Computed values

the (010) CdHgMgS3 surface [Imm2] (10.3 Å slab) was studied in DFT-PBEsol, where its electron affinity equals 4.41 eV.
the (0001) hexagonal H3LaO3 surface [P63/m] (9.5 Å slab) was studied in r2SCAN+D3(BJ)+SOC, where its electron affinity equals 1.05 eV.